First-principles data

HSE06 on r²SCAN geometries run on amorphous mixed oxide of indium, gallium and zinc in the atomic proportions 1:4:1, O atom (bonded to 1 In and 2 Ga; 2.75 Å from the defect) at an O vacancy holding one H (charge +1; as H on metal; the missing O was bonded to 3 Ga; nearest metals Ga at 1.8 Å, Ga at 2.0 Å, Ga at 2.5 Å, Ga at 3.4 Å and In at 3.6 Å) (remark: such values missed their lab check; a learned potential made the glass) finished: quadrupole coupling C_Q of ¹⁷O = 5.82 MHz
LAK on r²SCAN geometries run on non-crystalline Ga-Zn oxide of metal composition Ga:Zn = 2:1, O atom (bonded to 2 Ga and 1 Zn; 3.88 Å from the defect) at an O vacancy with one H 3.6 Å away (charge -1; as H on metal; the missing O was bonded to 2 Ga and 1 Zn; the metals nearest to the vacant site are Ga at 1.5 Å, Ga at 1.6 Å, Zn at 2.1 Å, Ga at 3.2 Å and Ga at 3.2 Å) (remark: such values missed their lab check; a learned potential made the glass; metals trap two of the electrons; includes a lasting rearrangement of the glass) finished: quadrupole coupling C_Q of ¹⁷O = 5.06 MHz
DFT-r2SCAN run on amorphous mixed oxide of indium, gallium and zinc in the atomic proportions 1:2:1, O atom (bonded to 1 In, 1 Ga and 1 Zn; to 1 In, 1 Ga and 2 Zn without the defect; 3.19 Å from the defect) at an O vacancy (charge +2; the missing O was bonded to 2 Ga and 1 Zn; nearest metals Ga at 1.9 Å, Zn at 2.3 Å, Ga at 2.6 Å, Zn at 3.2 Å and Zn at 3.2 Å) (remark: such values missed their lab check; a learned potential made the glass) finished: quadrupole coupling C_Q of ¹⁷O = 3.34 MHz, field-gradient asymmetry η = 0.29
HSE06 on r²SCAN geometries run on amorphous mixed oxide of indium, gallium and zinc in the atomic proportions 2:3:1, O atom (bonded to 1 In, 1 Ga and 1 Zn; 3.19 Å from the defect) at an O vacancy with one H 3.0 Å away (charge -1; as H on metal; the missing O was bonded to 2 Ga and 1 Zn; the metals nearest to the vacant site are Zn at 1.8 Å, In at 2.0 Å, In at 2.5 Å, Ga at 3.3 Å and Ga at 3.5 Å) (remark: such values missed their lab check; a learned potential made the glass; metals trap two of the electrons, and in HSE06 such forms are almost never as stable as charge +1; includes a lasting rearrangement of the glass) finished: quadrupole coupling C_Q of ¹⁷O = 5.48 MHz
DFT-r2SCAN run on non-crystalline In-Ga oxide of metal composition In:Ga = 1:2, O atom (bonded to 1 In and 2 Ga; 2.72 Å from the defect) at an O vacancy with one H 2.3 Å away (charge -1; as H on metal; the missing O was bonded to 1 In and 3 Ga; the metals nearest to the vacant site are Ga at 1.6 Å, Ga at 1.7 Å, Ga at 2.3 Å, In at 2.7 Å and Ga at 3.3 Å) (remark: such values missed their lab check; a learned potential made the glass; metals trap two of the electrons, and in HSE06 such forms are almost never as stable as charge +1; the sign means little, as η is near 1) finished: quadrupole coupling C_Q of ¹⁷O = -4.21 MHz, field-gradient asymmetry η = 0.95
DFT-r2SCAN run on non-crystalline In-Ga oxide of metal composition In:Ga = 3:1, O atom (bonded to 3 In and 1 Ga; 2.36 Å from the defect) at interstitial H (charge -1; as H on metal; nearest metals In at 1.8 Å, In at 1.9 Å, Ga at 2.8 Å, In at 3.1 Å and In at 3.4 Å) (remark: such values missed their lab check; a learned potential made the glass; usually not the lowest form at this charge) finished: quadrupole coupling C_Q of ¹⁷O = 3.03 MHz, field-gradient asymmetry η = 0.84
HSE06 on r²SCAN geometries run on non-crystalline Ga-Zn oxide of metal composition Ga:Zn = 5:1, O atom (bonded to 2 Ga and 1 Zn; 2.92 Å from the defect) at interstitial H (charge -1; as a hydroxyl; nearest metals Ga at 2.4 Å, Ga at 2.5 Å, Ga at 2.5 Å, Ga at 2.6 Å and Zn at 2.6 Å) (remark: such values missed their lab check; a learned potential made the glass; metals trap two of the electrons; includes a lasting rearrangement of the glass) finished: quadrupole coupling C_Q of ¹⁷O = 5.13 MHz
HSE06 on r²SCAN geometries run on amorphous mixed oxide of indium, gallium and zinc in the atomic proportions 1:1:4, O atom (bonded to 4 Zn; 2.72 Å from the defect) at interstitial H (charge -1; as a hydroxyl; nearest metals Zn at 2.5 Å, Zn at 2.5 Å, In at 2.7 Å, Zn at 2.7 Å and Zn at 2.8 Å) (remark: such values missed their lab check; a learned potential made the glass; metals trap two of the electrons, and in HSE06 such forms are almost never as stable as charge +1; includes a lasting rearrangement of the glass) finished: quadrupole coupling C_Q of ¹⁷O = -2.13 MHz